Simulation summary

Crystal & System & Functional & Remark & Result \\
\hline
interstitial In near the interface of amorphous Al2O3 on amorphous InGa3Zn2O8 & 5.7 Å into the amorphous InGa3Zn2O8 from interface 2, bonded to 6 O at charge +3, bonded to 1 In + 3 O at charge +1 & TASK & one site in one model; a metastable level in HSE06; the glass itself may hold the carrier; the same calculation in HSE06 missed its lab check & (+2/+1) charge transition level above the VBM of amorphous InGa$_3$Zn$_2$O$_8$ 2.01 eV \\
interstitial O near the a-HfO$_2$/a-InGa$_3$Zn$_2$O$_8$ interface & 5.9 Å into the amorphous InGa3Zn2O8 from interface 1, bonded to 1 Ga + 1 O + 1 Zn at charge 0, bonded to 3 Ga at charge -2 & DFT-HSE06 & one site in one model; a metastable level; the glass itself may hold the carrier; the defect moves or rebonds away from this site; its depth differs with its charge; this method missed its lab check & (0/-1) charge transition level above the VBM of amorphous InGa$_3$Zn$_2$O$_8$ 2.34 eV; E$_C$ − E$_t$ (0/-1, a-InGa$_3$Zn$_2$O$_8$) 0.52 eV; (0/-1) charge transition level above the VBM of amorphous HfO$_2$ 1.96 eV; E$_C$ − E$_t$ (0/-1, a-HfO$_2$) 3.60 eV \\